First-principles data

crystal; case; functional; remark; E_seg,FS (substitutional site in bulk TiSi₂, solute on the TiSi₂ fracture surface, negative if favourable) [eV]
substitutional W on a Ti site at the C54 TiSi₂(001)/bcc Ta(110) coincidence interface; interface of 6:15 surface cells with one solute atom in each 1.18 nm², lattices rotated 10.7° relative to each other, Ta strain components 1.6% and 0.2%, shortest cell edge a and longest c; r²SCAN; "not checked against measurements; an idealized interface, with no sites tried inside the Ta; the conductor would break within itself first"; 0.05